| Formula | System | Theory | Remark | ⟨q_Bader⟩ of cations in cation layer 1 (numbered from the surface that P points to) [e] | ⟨q_Bader⟩ of cations in cation layer 2 (numbered from the surface that P points to) [e] | ⟨q_Bader⟩ of cations in cation layer 3 (numbered from the surface that P points to) [e] | ⟨q_Bader⟩ of cations in cation layer 4 (numbered from the surface that P points to) [e] | ⟨q_Bader⟩ of cations in cation layer 5 (numbered from the surface that P points to) [e] | ⟨q_Bader⟩ of cations in cation layer 6 (numbered from the surface that P points to) [e] |
|---|---|---|---|---|---|---|---|---|---|
| vacuum-separated HfO2 (001) slab containing 6 cation planes and constructed from the non-centrosymmetric orthorhombic structure (space group Pca2_1) | [001] polar axis, F⁻ ions added on the positive face and oxygen replaced with fluorine on the negative, 2 per face per 26 Å², face polarity from the unrelaxed cut | r2SCAN+rVV10 | not checked against measurements; the film left that phase as it relaxed, and what it became depends on the search | 2.68 | 2.65 | 2.65 | 2.65 | 2.65 | 2.68 |